Computed values

Ga2Al3As5 [Cm], -2.4% uniaxial strain along [100], other dimensions held; HSE03; theoretical direct band gap: 2.009 eV; E_strained − E_unstrained: 6.290 meV atom⁻¹; tension-positive uniaxial stress: -3.698 GPa